Simulation summary

4H-SiC, boron–boron defect pair (B_C–B_C), 4H polytype, charge +1, spin 1/2, on the quasi-cubic site of C and the quasi-cubic site of C, about C1 symmetry, nucleus: C with 4 Si at 1.88 to 1.90 Å, 3.24 Å from the atom with the most spin by r²SCAN on HSE06 geometries (remark: probably depends on the cell's size; in a test radical the isotropic part was over 25% off the all-electron value) => isotropic ¹³C hyperfine coupling a 6.76 MHz, axial ¹³C hyperfine coupling b (A∥ = a + 2b) 4.48 MHz